## Rb3TaSeTe3 (space group R3m), on the lattice of K3TaSeTe3
DFT-PBEsol results
C11: 25.77 GPa
C12: 18.41 GPa
C13: 15.08 GPa
C33: 39.24 GPa
C44: 7.01 GPa